When interstitial tantalum (Ta_i) in beta-silicon nitride (charge -2, spin 1/2, about C1 symmetry, nucleus: Ta with 5 N at 2.39 to 2.69 Å and 3 Si at 2.46 to 2.70 Å, part of the defect and with the most spin) is calculated with PBEsol on HSE06 geometries (remark: a lower, rearranged state exists), the integrated spin magnetization in the atom's Voronoi volume is 0.730 electrons. When the reaction SiH2(g) → SiH2* (addition to dangling bonds; the Si atom bridges the two sites) at the two atoms of one dimer (bare Ge and bare Ge) on Cl-terminated Si(001)-(2×1) except at the reaction site (2.36 nm² supercell) is calculated with r2SCAN+rVV10 (remark: a structure isn't fully relaxed), the zero-point correction to ΔE_rxn, from the separated reactants to the product is 0.16 eV. When the transition state in the aqueous oxidation of the Si-Si bond of Si(SiH3)(SnH3)(OH)-SiH3 (a cluster model of SiGeSn) by H2O2 (3 further explicit waters, etchant at 1 mol/L, one-step oxidation; at this point: 2 Si-O bonds form, Si-Si breaks, O-O breaks and 4 H transfers) is calculated with B3LYP-D4/C-PCM, the Si–Si(leaving group) distance is 2.472 Å, the modulus of the imaginary frequency ω_i is 577 cm-1, the forming Si–O bond distance is 2.532 Å and the bond angle between the attacking and departing groups is 48 degrees. We ran ωB97X-D3(BJ) on the gas-phase reaction MoO2Br2 + SiH3OSiOSiH3 → MoO2(SiBr(OSiH3)2)Br (second reactant: a molecular model of a twofold Si, which is a silylene; surface modeled: silica) and found that its distance between the Mo and Br atoms of the reacting bond in the first reactant is 2.38 Å, its Mayer bond order of the first reactant's reacting molybdenum–bromine bond is 1.03 and its Mo partial charge in the first reactant (Hirshfeld scheme) is 0.83 e. We ran ωB97M-V/C-PCM//B3LYP-D4 on the aqueous cleavage of the Ge-Ge bond of GeH2(GeH3)-GeH3 (a cluster model of germanium) by water (helped by HF) (3 further explicit waters, etchant at 1 mol/L, direct path with no adduct) (remark: this method missed its lab check; the change with temperature is unreliable; ωB97M-V's barriers for Ge and SiGe are far above those from measured etch rates) and found that its log₁₀(k_TST/s⁻¹) per bond (80 °C, [etchant] = 1 M) is -15.5. When CCH2CH2C* dissociation to CCH2CHC* + H* at the (0001) surface of ruthenium is calculated with rev-vdW-DF2, the carbon-hydrogen distance in the activated complex (bond being broken) is 1.64 Å, the ν_imag of the transition state (magnitude, slab frozen) is 836 cm-1, the total net Bader charge of the adsorbed species in the TS geometry is -0.92 e and the zero-point vibrational energy correction to the forward reaction barrier is -0.15 eV. We ran rev-vdW-DF2 on MoHBr3 adsorbed on Mo(110) (remark: some starts fell apart, so it may be short-lived) and found that its shortest bond between an Mo atom of the adsorbate and an Mo atom of the surface is 2.48 Å, its d_min(Br–Mo), adsorbate Br to surface Mo is 2.71 Å, its d_min(H–Mo), adsorbate H to surface Mo is 1.91 Å, its longest Mo-Br bond length in the adsorbate is 2.95 Å and its Mo–H bond distance in the adsorbate is 1.85 Å. When a near-interface N dangling bond with two N-Si back bonds in a nitrided-SiO2/Si(110) stack (0.2 Å on the silicon side of interface no. 2) is calculated with HSE (remark: one site in one model; the defect moves or rebonds away from this site; this method missed its lab check), the A_iso(29Si) of the atom with the highest spin population, q = 0 is -310.6 MHz. We ran r²SCAN on N on P's site in zinc-blende InP [F-43m] (charge 0, Td symmetry, local vibrational mode: the only one, 3-fold degenerate) and found that its harmonic vibrational wavenumber is 435 cm-1, its harmonic vibrational frequency (64-site supercell, single k-point) is 440 cm-1 and its harmonic vibrational frequency with the defect's ¹⁴N replaced by ¹⁵N is 421 cm-1. We ran r2SCAN on HSE06 geometries on hafnium-site gallium (GaHf) in ordered Hf0.5Zr0.5O2 [Pc] (polar orthorhombic phase, Hf and Zr in alternate (001) planes, charge -2, spin 1/2, about C1 symmetry, nucleus: O with 1 Ga at 1.96 Å, 1 Hf at 2.07 Å and 1 Zr at 2.09 Å, 1.96 Å from the atom with the most spin) (remark: this charge is never the stable one; in a test radical the isotropic part was over 25% off the all-electron value) and found that its ¹⁷O isotropic hyperfine coupling constant is -88.0 MHz and its ¹⁷O anisotropic hfi parameter (A∥ − a)/2 is -9.14 MHz. When CaAu2Si2 [I4/mmm] (r2SCAN-optimized geometry) is calculated with r2SCAN + Boltzmann transport with a constant relaxation time (remark: this method missed its lab check on Hall coefficients for a constant mean free path), the ordinary low-field Hall coefficient R_H for B ∥ a at 295 K (negative for electrons) is -0.272 ×10⁻¹⁰ m³/C, the low-field ordinary Hall coefficient R_H at 295 K for B ∥ c is -0.138 ×10⁻¹⁰ m³/C and the orientation-averaged normal Hall coefficient at 295 K (low field, negative for n-type conduction) is -0.227 ×10⁻¹⁰ m³/C. We ran PBEsol on r2SCAN+rVV10 geometries on strontium replacing hafnium paired with a vacancy of oxygen at the 180-degree domain wall on (100) in polar orthorhombic (Pca21) HfO2 (with the tetragonal pattern reversed and the polar layers in register, charge 0, defect at (0, 0, 0) and (0.25, -0.25, 0.25) of the non-polar parent's cell, 3-fold O site, one defect per 51 Å² of wall, wall moving with oxygen crossing the cation plane) (remark: not checked against measurements; the wall slides freely from some places; the top may be too high, as the path runs back on itself) and found that its ΔE_barrier for the DW to pass the defect, overall, easier direction is 1.329 eV and its overall activation energy for the domain wall to cross the defect, harder direction is 1.348 eV. When yttrium-site silicon (SiY) in C-type yttrium oxide (Wyckoff position 24d, coordinated by 6 O at an average distance of 2.28 Å) is calculated with r²SCAN (remark: this charge state isn't settled), the QTAIM charge of the Si atom with the defect in the +1 charge state is 3.28 e and the QTAIM charge of the Si atom with the defect in the -2 charge state is 1.07 e. We ran r²SCAN on wurtzite AlN with Ca on 4.17% of the cation sites and Zr on 4.17% of the cation sites (stress-free, one quasi-random Al44Ca2Zr2N48 cell, single domain) (remark: the same calculation in r2SCAN+rVV10 missed its lab check) and found that its piezoelectric charge coefficient (d33) is 7.1 pm/V, its piezoelectric charge coefficient (d31) is -2.8 pm/V, its piezoelectric charge coefficient (d15) is -2.9 pm/V and its effective thin-film piezoelectric constant d33,f, clamped in plane, along c is 5.13 pm/V. When a P atom (in F4P; bonded to 4 F, and to O of the surface) of reacted PF5 (split into F4HOP (with OH from the slab, with no bond to the surface) and F (on Al)) on hydroxylated α-Al2O3(0001), with 15.3 bridging OH per nm² (coverage 0.73 per nm²) is calculated with HSE06 ΔSCF on r2SCAN+rVV10 geometries (remark: its lab check passed, but had no case like this; other products may be lower), the P 2p3/2 BE (vs. E_vac of the adsorbate-free surface, one-point calibration to experiment) is 141.44 eV. When a free-standing 1.27 nm diameter [111] nanowire of Al [Fm-3m] (55 atoms per repeat, 300 K, current along the wire) is calculated with r²SCAN (remark: not checked against measurements), the G_ball is 10.3 G₀, the ballistic conductance per unit area is 0.634 ×10¹⁵ S/m², the conductance per unit cross section relative to bulk in the ballistic limit is 0.451 and the σ/σ_bulk (same constant τ) is 0.291. We ran harmonic transition-state theory on RPBE//rev-vdW-DF2 on the reaction CH3N(CH3)CH2C(CH3)O* + O* → CH3N(CH3)CH2C(CH2)O* + OH* on Cu(111) (remark: a lower minimum lies just before the saddle) and found that its log10 of the forward rate constant in s⁻¹ at 200 °C, per site at unit coverages is 8.9, its log10 of the forward rate constant in s⁻¹ at 300 °C, per site at unit coverages is 9.4 and its log10 of the forward rate constant in s⁻¹ at 400 °C, per site at unit coverages is 9.7. When Pca2₁ ZrO2 with 3.12% Al on cation sites and 1.56% F on anion sites (mechanically free, single SQS configuration Zr31AlO63F, uniform polarization flip, spacer layers turn polar and polar layers turn into spacers) is calculated with r²SCAN (remark: the same calculation in r2SCAN+rVV10 missed its lab check; another path to the same state is lower; real films switch at far lower fields), the intrinsic coercive field from the maximum slope of the switching path, forward is 12.3 MV/cm and the E_c (intrinsic, max. path slope, backward) is 10.0 MV/cm. When a Zn atom (bonded to 2 C, and to 2 O of the surface) of intact adsorbed ZnEt2 on bare monoclinic HfO2(-111) (coverage 0.76 per nm²) is calculated with r2SCAN+rVV10, the Zn-C bond length (min) is 1.98 Å, the largest bond length d(Zn–C) is 2.03 Å, the length of the shortest bond from zinc to surface oxygen is 2.07 Å, the largest Zn(adsorbate)–O(surface) bond distance is 2.26 Å and the vertical position with respect to the top non-H surface atom prior to adsorption is 1.2 Å. When the reactant complex of the gas-phase ligand exchange SiHCl3 + Al(C2H5)3 → SiCl3CH2CH3 + AlH(C2H5)2 (singlet) is calculated with PBE0-D3(BJ)//ωB97X-D3(BJ) (remark: not checked against measurements), the enthalpy at 298 K with respect to the infinitely separated reactants is -24.2 kJ/mol. We ran RPBE on r2SCAN geometries on one impact of a neutral 6.8 eV Xe atom on bare Pt(111) (incident at 30° from the normal, on a line that passes 0.68 Å from Pt at the top and 1.95 Å from Pt at the top, slab at 0 K, at the moment of the greatest force on the projectile) (remark: not checked against measurements; one trajectory, not a mean) and found that its system potential energy measured from that of the unperturbed target and the free projectile is 4.98 eV. When the vacancy-hydrogen pair (V_Ti–H_i) in anatase titanium dioxide [I4_1/amd] (in the q = -3 charge state) is calculated with r²SCAN, the Bader charge of one Ti atom 3.2 Å from the defect center is 2.30 e, the ⟨q_Bader⟩ over 2 Ti atoms at 3.3 Å from the defect centre is 2.31 e, the Bader charge of one Ti atom 3.4 Å from the defect center is 2.29 e, the ⟨q_Bader⟩ over 2 O atoms at 3.5 Å from the defect centre is -1.17 e, the Bader charge of one O atom 3.6 Å from the defect center is -1.18 e and the Bader charge of one Ti atom 4.1 Å from the defect center is 2.28 e. We ran r2SCAN-D4//ωB97X-D3(BJ) on the gas-phase dissociative ionization e⁻ + SeCl(NMe2) → SeCl + NMe2⁺ + 2 e⁻ (remark: not checked against measurements; a ground state's spin is unsure; the ion is taken intact, though it has a lower isomer) and found that its thermochemical reaction threshold ΔE(0 K) is 10.79 eV. When a free-standing (010) slab of polar orthorhombic (Pca21) ZrO2 with 8 cation layers (polar axis ∥ c, double-sided H2O adsorption at 2 per 27 Å² per face) is calculated with HSE06 on r2SCAN+rVV10 geometries (remark: not checked against measurements; sensitive to the arrangement of H), the abs(E_vac(top face) − E_vac(bottom face)) is 0.01 eV and the Δ(E_vac − E_VBM) relative to the bare film (bulk VBM, mean of the two faces) is -0.37 eV. We ran r2SCAN + Boltzmann transport with a constant mean free path on La3Pt2 [R-3] (r2SCAN structure) (remark: this method missed its lab check; the mean Hall coefficient's sign depends on the scattering that is assumed; the bands' parts of the mean Hall coefficient nearly cancel, so unequal scattering could change even its sign) and found that its ordinary low-field Hall coefficient R_H for B ∥ a at 295 K (negative for electrons) is -1.95 ×10⁻¹⁰ m³/C, its low-field ordinary Hall coefficient R_H at 295 K for B ∥ c is 2.42 ×10⁻¹⁰ m³/C and its orientation-averaged normal Hall coefficient at 295 K (low field, negative for n-type conduction) is -0.497 ×10⁻¹⁰ m³/C. We ran PBE0-D3(BJ) on the gas-phase reaction HfCp2Me2 + H2O → HfCp2Me(OH) + CH4 and found that its modulus of the imaginary harmonic frequency of the transition structure is 962 cm-1, its internuclear distance of the partially broken O-H bond in the activated complex is 1.144 Å, its internuclear distance of the partially broken Hf-C bond in the activated complex is 2.602 Å, its TS C-H bond distance (bond being made) is 1.449 Å and its TS Hf-O bond distance (bond being made) is 2.242 Å. We ran LAK ΔSCF on r2SCAN geometries on an In atom (with a share of the trapped electrons; neighbours O at 2.13, 2.23 and 2.30 Å; nearest metal Zn at 2.82 Å; 4.48 Å from the defect) at interstitial H (charge -1; as a hydroxyl; nearest metals Zn at 2.3 Å, Zn at 2.4 Å, Ga at 3.0 Å, In at 3.0 Å and Zn at 3.0 Å) in low-density amorphous InGaZnO4 (5.53 g/cm³) (remark: not checked against measurements; a learned potential made the glass; metals trap two of the electrons, and in HSE06 such forms are almost never as stable as charge +1; includes a lasting rearrangement of the glass; without the cell's charged background, about 0.2 eV higher per unit of positive charge) and found that its In 3d BE shift vs. mean In BE of the defect-free film is -0.41 eV. When the reaction CH3C(CH2)CH2* → CH3C(CH)CH2* + H* on Al/Ir-terminated IrAl(110) is calculated with optB88-vdW//rev-vdW-DF2 (remark: not checked against measurements), the Δ_rE for separately adsorbed species is 0.12 eV. When layered hexagonal (held flat) GaN with Ti on 18.8% of the cation sites and compensating vacancies on 6.25% of the cation sites (stress-free, one quasi-random Ga36Ti9N48 cell) is calculated with DFT-LDA (remark: the same calculation in HSE06 missed its lab check), the calculated electronic band gap (counting any defect levels) is 1.6 eV. When BaSn [Cmcm] (r2SCAN structure, axes c < a < b) is calculated with r²SCAN, the ρλ along the a axis at constant λ is 81.0 ×10⁻¹⁶ Ω m², the ρ₀λ product along b (constant mean free path approximation) is 242 ×10⁻¹⁶ Ω m², the ρ₀λ product along c (constant mean free path approximation) is 49.5 ×10⁻¹⁶ Ω m² and the ρλ product (constant mean free path, from the direction-averaged conductivity) is 81.8 ×10⁻¹⁶ Ω m². When the reaction COOH* → CO* + OH* on Al/Rh-terminated RhAl(110) is calculated with optB88-vdW//rev-vdW-DF2 (remark: not checked against measurements), the Δ_rE for separately adsorbed species is -0.93 eV. We ran rev-vdW-DF2 on r2SCAN+rVV10 geometries on Ni single atom + V_Te(top) + V_Te(bottom), same column, in free-standing 1H-MoTe2 monolayer (remark: not checked against measurements) and found that its ΔE‡ for passage through the sheet, relative to the landing site is 0.78 eV.